{"compound": "BiGaZn3Ni3", "space_group": "Amm2, orthorhombic", "method": "DFT (PBEsol)", "electronic density of states near the Fermi level (within about 0.2 eV) [states/eV per atom]": 0.475}
{"compound": "rock-salt ZrC", "space_group": "Fm-3m", "method": "revPBE", "electronic density of states near the Fermi level (within about 0.2 eV) [states/eV per atom]": 0.153, "Fermi-surface average of vF [10⁵ m/s]": 5.632}